DFT results

1. LiHg2TlSe2O2 (space group C2): DFT-PBEsol lowest optical phonon at the zone centre (negative if imaginary) 35.35 cm⁻¹
2. Ba2AuO3 (space group Immm): DFT-HSE06 lowest optical phonon at the zone centre (negative if imaginary) 78.92 cm⁻¹
3. Y3PdIn2 (space group P-3m1): PET-OMAD-S (machine-learned potential) lowest optical phonon at the zone centre (negative if imaginary) -26.44 cm⁻¹
4. L12 TaIr3, at 6 GPa: DFT-r2SCAN lowest optical phonon at the zone centre (negative if imaginary) 132.9 cm⁻¹